Simulation summary

| Compound | Space group | System | Theory | Remark | Result | measured |
|---|---|---|---|---|---|---|
| ScSbO4 | P21212 | (100) surface | r2SCAN meta-GGA | - | surface formation energy 1.48 J m⁻² | - |
| Mg2AlSiB4 | P-6m2, No. 187 | - | r2SCAN meta-GGA | - | theoretical density 2.78 g/cm^3; formation energy ΔEcp relative to the most competing phases 97 meV atom⁻¹; energy of cohesion 4.63 eV atom⁻¹; electronic density of states at the Fermi level N(EF) 0.08 per eV per atom | - |
| NaLu6Sn2N9 | P-31m, No. 162 | - | r2SCAN+rVV10 | - | magnetization M 0.00 μB/atom | - |
| PbThTe3 | Fddd, No. 70 | temperature: 600, bands: hse06, carriers: holes, doping: 19 | perturbation theory (r2SCAN) | - | high-frequency dielectric constant used as input to AMSET 8.7 | - |
| AgCuF5(100) surface | C2/c, No. 15 | - | r2SCAN meta-GGA | - | surface formation energy 0.56 J m⁻² | - |
| ZnSc8Ti9N18 | P-31m | - | r2SCAN, for the best-conducting or the mean polarisation | - | energy of the lowest-lying plasmon mode for the most conducting or the mean polarization 1.81 eV | - |
| AlTaO4 (aluminum tantalate) | P2/c, No. 13 | - | MPB, on r2SCAN with the gap of HSE06 | - | shortest wavelength with anomalous dispersion in a waveguide 559 nm | - |
| InAl4As5(601) surface | C222_1, No. 20 | - | r2SCAN+rVV10 | may be polar | surface formation energy 1.04 J m⁻² | - |
| As2SeS2 | Pmn2_1, No. 31 | - | r2SCAN+rVV10 | - | modulus of rigidity (G) 8 GPa; Young's modulus E 22 GPa | - |
| CaMnAlF7(001) surface | P2/m, No. 10 | - | DFT (PBEsol) | - | surface formation energy 0.46 J m⁻² | - |
| Ba3HfNb4O15 | P4bm, No. 100 | - | HSE06 hybrid DFT | - | calculated minimum direct energy gap 3.68 eV; calculated fundamental gap including spin–orbit effects 3.65 eV | - |
| OsIr2ZnGa2Ge2(010) surface | Pnn2, No. 34 | - | r2SCAN meta-GGA | - | surface formation energy 1.89 J m⁻² | - |
| Be3V2O8 (beryllium orthovanadate) | C2, No. 5 | - | HSEsol | - | calculated bandgap 4.67 eV | - |
| Th2Hf2P2O5 | I4/mmm | - | r2SCAN meta-GGA | - | volume 17.6 Å3/atom | - |
| SrTiO3 (strontium titanate) | Ima2, No. 46 | (121) slab | r2SCAN meta-GGA | - | surface formation energy 1.24 J m⁻² | - |
| Tl2TeCl6 | Fm-3m, No. 225 | - | r2SCAN+rVV10 | - | theoretical density 4.97 g/cm^3; formation energy ΔEcp relative to the most competing phases -45 meV atom⁻¹; energy of cohesion 2.71 eV atom⁻¹ | - |
| Sc6Ni18Ge11 | Immm, No. 71 | - | r2SCAN, quasi-harmonic to first order | - | r2SCAN-calculated average linear thermal expansivity at room temperature 12.6 10⁻⁶/K; linear thermal expansivity α averaged from 300 K to 1000 K using the r2SCAN meta-GGA 13.4 10⁻⁶/K; Grüneisen γ (300 K, r²SCAN) 2.03; (∂P/∂T)_V at room temperature (r2SCAN) 6.01 MPa/K | - |
| LaTaO4 (lanthanum tantalate) | Pbca, No. 61 | - | r2SCAN meta-GGA | - | E_f -3.50 eV atom⁻¹ | - |
| SrCu3O4 | Pm-3n | element: Sr | harmonic phonons in HSE06 (with PBEsol+U's Born charges) | - | lowest zone-center optical phonon frequency (HSE06, imaginary shown as negative) 157 cm⁻¹; highest zone-centre mode wavenumber from HSE06 neglecting LO/TO splitting 554 cm⁻¹; lowest phonon frequency at cell-doubling wavevectors (HSE06, negative if imaginary) 86 cm⁻¹; wavenumber of the largest imaginary mode at the HSE06 level (written as negative, 0 if absent) 0 cm⁻¹; HSE06 maximum phonon frequency ω_max 556 cm⁻¹; average phonon frequency (HSE06) 306 cm⁻¹ | - |
| Ta5W4B2 | Pmmn | - | r2SCAN meta-GGA | - | bulk modulus K 276 GPa | - |
| Ca2Sc3N4 | R-3m | - | DFT (PBEsol) | - | E_f -1.59 eV atom⁻¹ | - |
| Na3PO4 (trisodium phosphate) | I-42m, No. 121 | - | r2SCAN meta-GGA | - | E_f -2.33 eV atom⁻¹ | Na3PO4 (P-421c): formation enthalpy -1925 kJ/mol, or -2.494 eV/atom (298 K) |
| CuBe4 | R-3m, No. 166 | - | r2SCAN meta-GGA | - | magnetization M 0.00 μB/atom | - |
| NbSbO5 | P-1, No. 2 | - | HSE06 hybrid DFT | - | E_f -2.02 eV atom⁻¹ | - |